crystal & space group & case & experimental value & theory & E_vac − E_F [eV] \\
\hline
Nd2Ni2Al (011) surface & Immm & NM calculation & - & DFT (r2SCAN) & 2.58 \\
HfPd & Pm-3m & (100) surface & - & DFT (LDA) & 4.76 \\
ThNi5 & P6/mmm & (30-31) surface & - & DFT (r2SCAN) & 3.95 \\
B20 cobalt monosilicide (110) surface & P213 & NM calculation & CoSi (P213): work function = 4.87 eV (polycrystal) & DFT (r2SCAN) & 5.06 \\
Ti4Cd2N (100) surface & Fd-3m & - & - & DFT (r2SCAN) & 3.86 \\
Zr9O2N4 (10-13) surface & P-3c1 & - & - & DFT (r2SCAN) & 2.80 \\
Fe3Ni & Cmmm & (111) surface & - & DFT (r2SCAN) & 4.47 \\
Ca2Al3Si (0001) surface & R-3m & - & - & DFT (r2SCAN) & 2.83 \\
HfIrGe (112) surface & Pnma & - & - & DFT-PBEsol & 4.50 \\
SrPd2In5 (121) surface & Immm & - & - & DFT (r2SCAN) & 3.87 \\
GdHfRh2 (212) surface & P4/mmm & - & - & DFT (r2SCAN) & 3.36 \\
La2MgNi2 (101) surface & P4/mbm & NM calculation & - & DFT (r2SCAN) & 2.76 \\
Heusler ThAu2In (211) surface & - & - & - & r²SCAN+rVV10 & 3.80 \\
Zr3AlC & Cmcm & (011) surface & - & DFT (r2SCAN) & 3.58 \\
Ta2N & P-31m & (11-21) surface & - & r²SCAN+rVV10 & 4.26 \\
Sn5Se7 (101) surface & C2/m & - & - & r²SCAN+rVV10 & 5.00 \\